Calculated properties

silicon (Si), (Au_Si–N_Si) defect complex, charge 0, spin 1, about C3v symmetry, nucleus: Si with 4 Si at 2.34 to 2.36 Å, 3.82 Å from the atom with the most spin, mean of 3 alike | r2SCAN on HSE06 geometries (remark: the ground state is unsure) | site spin magnetisation (Voronoi-cell integration) 0.005 electrons